crystal; space group; system; method; remark; result
initially bare MgO(100), then modified (O replaced by 2 F: 5.7 per nm²); -; recoil ejection of MgF4 from the surface, kick along the outward normal to the group MgF4 as a whole with ligands that it shared with its neighbours, which has 1 Mg-O and 8 F-Mg bonds to the surface and whose Mg lies 0.16 Å below the highest atom, 1.41 nm² cell at 0 K; r2SCAN meta-GGA; on a coarse k-mesh that may miss the band edges; computed VBM–CBM gap of the slab before the recoil kick 4.00 eV
amorphous Ga-Zn oxide (Ga:Zn = 5:1); -; Ga atom (bonded to 6 O at 1.89 to 2.13 Å), defect-free, quenched sample 7; LAK on r2SCAN geometries; "such values missed their lab check; a learned potential made the glass"; C_Q(⁷¹Ga) -22.6 MHz
cluster of 4 Mn atoms on Si(111) with each top Si atom bonded to one CH3; -; adsorbed without reacting with the surface; HSE06+D3(BJ)//r2SCAN+rVV10; "the same calculation in r2SCAN+rVV10 missed its lab check; another search's cluster is lower in this method; rests on an intact structure that is metastable against reacting with the surface; its magnetic state differs between methods"; energy change on going from the flat-lying to the heaped or upright form -0.75 eV
HfZrO4; Pc; Sc on Hf's site next to Sr on Hf's site, polar orthorhombic phase, Hf and Zr in alternate (001) planes, charge 0, spin 1/2, about C1 symmetry, nucleus: O with 1 O at 2.08 Å, 2 Zr at 2.19 to 2.32 Å and 2 Hf at 2.20 to 2.25 Å, 2.08 Å from the atom with the most spin; r2SCAN on HSE06 geometries; "a lower, rearranged state exists; in a test radical the isotropic part was over 25% off the all-electron value"; "¹⁷O hyperfine coupling (Axx + Ayy + Azz)/3 -85.4 MHz; ¹⁷O anisotropic hfi parameter (A∥ − a)/2 -56.7 MHz"
OH-terminated amorphous HfO2 (6.7 OH nm⁻²); -; "surface O atom (bonded to 2 Hf; 1.0 Å below the adsorbate-free surface's top heavy atom) beside the adsorbed product of the step O-H* + O-Hf(NEtMe)3* → (O)2Hf(NEtMe)2* + HNEtMe (earlier: Hf(NEtMe)4 binds at O-H and loses NEtMe as HNEtMe), surface coverage 0.84 nm⁻²"; r2SCAN ΔSCF on r2SCAN+rVV10 geometries; "its lab check passed, but had no case like this; one small patch, and a learned potential made the glass; the product may have lower forms"; "O 1s binding energy (referenced to the vacuum level of the adsorbate-free surface, calibrated to one measured line) 533.85 eV; XPS chemical shift of O 1s from the substrate component -0.50 eV; O 1s CLS in the initial-state approximation, relative to the substrate peak -0.58 eV; O 1s core-level shift from the substrate line (final-state part only) 0.08 eV"
the gas-phase reaction Ru(C2H5)Cp(CO)2 + Si(O)(OSiH3)2 → Ru(OSi(OSiH3)2(CH2CH3))Cp(CO)2; -; "second reactant: a molecular model of a silanone, which is an Si=O; surface modeled: silica"; transition-state theory with Eckart tunneling on PBE0-D3(BJ)//ωB97X-D3(BJ); "not checked against measurements; overstated, as the saddle lies below the reactants"; "log10(k∞/cm³ molecule⁻¹ s⁻¹) at 100 °C -16.9; log10(k∞/cm³ molecule⁻¹ s⁻¹) at 200 °C -16.9; log10(k∞/cm³ molecule⁻¹ s⁻¹) at 300 °C -16.8; log10(k∞/cm³ molecule⁻¹ s⁻¹) at 400 °C -16.7"
4H-SiC; P63mc; Sc on Si's site next to a vacancy of C, 4H polytype, charge +1, on the C site with 4 Si at 1.88 to 1.90 Å and the Si site with 4 C at 1.88 to 1.89 Å, atom: C with 3 Si at 1.84 to 1.85 Å and 1 Sc at 2.17 Å, 2.2 Å from the defect; r2SCAN meta-GGA; the vacancy's electrons may be shared out unevenly; "ground-state q_Bader(C) -2.62 e; Δq_Bader(C) relative to the pristine bulk 0.11 e"
amorphous In-Zn oxide (In:Zn = 1:1); -; "Zn atom (bonded to 4 O; 3.80 Å from the defect) at interstitial H (charge -1; as a hydroxyl; nearest metals Zn at 2.5 Å, Zn at 2.6 Å, Zn at 2.7 Å, In at 2.9 Å and Zn at 3.2 Å)"; LAK on r2SCAN geometries; "such values missed their lab check; a learned potential made the glass; it may ionize in a larger cell; metals trap two of the electrons, and in HSE06 such forms are almost never as stable as charge +1"; C_Q (e²qQ/h) of ⁶⁷Zn 35.6 MHz